We ran ωB97X-D3(BJ) on the oxidative addition CuCl(g) + SiH₂Cl₂(g) → CuH(SiHCl₂)Cl(g) (remark: a species has a lower, rearranged form; the path may end in a higher isomer of the product; a species is a high-lying triplet, not what would really form) and found that its Hirshfeld charge on the Cu in the product is 0.39 e.

We ran ωB97X-D3(BJ) on the gas-phase oxidative addition Cu(hfac) + H2 → CuH2(hfac) (hfac: hexafluoroacetylacetonate) (remark: a species has a lower, rearranged form; a species is a high-lying triplet, not what would really form) and found that its Hirshfeld charge on the Cu in the product is 0.54 e.